DFT results

DFT (r2SCAN) gives an In atom (neighbours O at 2.07, 2.09, 2.12, 2.13 and 2.16 Å; nearest metal In at 3.16 Å; 5.01 Å from the defect) at an O vacancy holding one H (charge 0; as H on metal; the missing O was bonded to 2 Ga and 1 Zn; nearest metals Ga at 2.0 Å, Zn at 2.0 Å, Ga at 2.1 Å, Ga at 3.4 Å and Zn at 3.9 Å) in amorphous In-Ga-Zn-O (In:Ga:Zn = 1:3:2) (remark: a learned potential made the glass; this form is never the stable one in HSE06) a s contribution to the local spin moment in the PAW sphere of 0.006 electrons, a p component of the local spin magnetization in the PAW sphere of 0.004 electrons and a n_d↑ − n_d↓ in the atom's PAW sphere of 0.001 electrons.

DFT (r2SCAN) gives an H atom (neighbours Ga at 1.54 Å (which has 3 O), Ga at 1.94 Å (5 O); nearest O at 2.34 and 2.57 Å) at an O vacancy holding one H (charge 0; as H on metal; the missing O was bonded to 1 In and 2 Ga; nearest metals Ga at 1.7 Å, Ga at 1.9 Å, Ga at 3.0 Å, Ga at 3.2 Å and In at 3.3 Å) in amorphous indium gallium oxide with an atomic In:Ga ratio of 1:2 (remark: a learned potential made the glass; it may ionize in a larger cell; this form is never the stable one in HSE06) a s contribution to the local spin moment in the PAW sphere of 0.001 electrons.